At the r²SCAN level, SnCu4P10 [R3m] shows a principal EFG component Vzz at the Sn site of -11.2 ×10²¹ V/m² and a tin electric field gradient (EFG) asymmetry parameter of 0.00.
According to r²SCAN+rVV10, ScYBrCl2 [C2/m] has a dNN(Sc–Cl) of 2.62 Å, a dNN(Y–Cl) of 2.68 Å and a dNN(Sc–Br) of 2.78 Å.
According to r²SCAN, YZrAu4Zn2 [P4/mmm] has a per-atom electron population of the occupied Zn(3d) states of 10 and a band center ε_3d − EF of occupied Zn states of -7.48 eV.
According to r²SCAN, PdZr2S4 [Fd-3m] has a dNN(Pd–S) of 2.38 Å and a dNN(Zr–S) of 2.58 Å.